Simulation summary

PBEsol ΔSCF on HSE06 geometries run on m-HfO2(001) on a-SiO2, O atom (bonded to 4 Hf at 2.10 to 2.45 Å; 2.4 Å from the defect's centre; 2.5 Å into the monoclinic HfO2 from the interface) at an O vacancy (charge +1; spin moment 1 μB; 1.5 Å into the monoclinic HfO2 from the interface) in a stack (remark: atoms' shifts narrowly missed their lab check; one small model of the interface) finished: O 1s core-level shift in the initial-state approximation, with respect to the same atom in the absence of the defect = 0.60 eV, contribution of final-state screening to the oxygen 1s XPS shift compared with the same atom without the defect = -0.14 eV
r2SCAN ΔSCF on r2SCAN+rVV10 geometries run on amorphous HfO2 surface with OH at an areal density of 6.7 nm⁻², O atom (bonded to O and 2 Hf of the surface) of adsorbed atomic O, surface coverage 0.84 nm⁻² (remark: its lab check passed, but had no case like this; one small patch, and a learned potential made the glass; a bond of the surface opens) finished: O 1s initial-state shift vs. the substrate line = 1.83 eV
r2SCAN ΔSCF on r2SCAN+rVV10 geometries run on hydroxylated α-Al2O3(0001) (15.3 bridging OH/nm²), O atom (in C2H6AlO3; bonded to C and O; accepting an H bond from O) of the adsorbed product of the step O-AlMe2* + O3 → O-AlMe(CH2-OOOH)* (earlier: AlMe3 monomer binds at O-H and loses Me as CH4), surface coverage 0.73 nm⁻² (remark: not checked against measurements; the product may have lower forms) finished: O 1s initial-state shift vs O bound to O in gaseous O3 = -2.28 eV
r2SCAN ΔSCF on r2SCAN+rVV10 geometries run on clean TiN(100), O atom (bonded to C; 5.3 Å above the adsorbate-free surface's top heavy atom) of intact adsorbed Mo(CO)6, surface coverage 0.86 nm⁻² (remark: not checked against measurements) finished: initial-state part of the O 1s shift (relative to O bonded to C in gaseous hexacarbonylmolybdenum, after adding the adsorbate-free surface's work function) = -1.04 eV
r2SCAN ΔSCF on r2SCAN+rVV10 geometries run on (101) surface of α-cristobalite SiO2 bearing 2.4 trimethylsiloxy and 2.4 OH groups per square nanometer, O atom (in O2; bonded to O, and to C of the surface; accepting an H bond from O) of reacted O2 (turned into CH3O2 (with CH3 from the slab, on Si)), surface coverage 0.61 nm⁻² (remark: its lab check passed, but had no case like this; one of several forms of this termination; other products may be lower) finished: O 1s initial-state shift vs. the substrate line = 2.17 eV
PBEsol ΔSCF on HSE06 geometries run on amorphous ZrO2 film on amorphous Al2O3, O atom (bonded to 3 Zr at 2.08 to 2.31 Å; 5.2 Å from the defect's centre; 4.5 Å into the amorphous ZrO2 from the interface) at an O vacancy (charge +1; spin moment 1 μB; 1.7 Å into the amorphous ZrO2 from the interface) in a stack (remark: atoms' shifts narrowly missed their lab check; one small model of the interface; includes a wider rearrangement of the stack; the carrier is trapped on other atoms nearby) finished: initial-state component of the O 1s binding-energy shift, referenced to the average peak position inside the pristine a-ZrO2 = 0.29 eV, core-hole screening part of the oxygen 1s XPS peak shift from the mean position inside the defect-free amorphous ZrO2 layer = -0.08 eV
r2SCAN ΔSCF on r2SCAN+rVV10 geometries run on hydroxylated monoclinic ZrO2(-111), with 4.5 bridging OH per nm², O atom (bonded to Ru, and to Zr of the surface; one of 2 alike) of intact adsorbed RuO4, coverage 0.75 per nm² (remark: not checked against measurements; a bond of the surface opens) finished: initial-state term of ΔE_B(O 1s) relative to O attached to Ru in RuO4 gas = -1.84 eV
r2SCAN ΔSCF on r2SCAN+rVV10 geometries run on bare GaAs(110), O atom (in O2; bonded to O, and to As and Ga of the surface) of reacted O3 (split into O2 (on As and Ga) and O (on Ga)), coverage 0.74 per nm² (remark: not checked against measurements; other products may be lower) finished: initial-state part of the O 1s shift (relative to O bonded to 2 O in gaseous O3) = -5.18 eV